DFT results

With DFT (r2SCAN), we obtain for BaCa2Zn2CdSn (R3m) a volume of 29 Å³ per atom.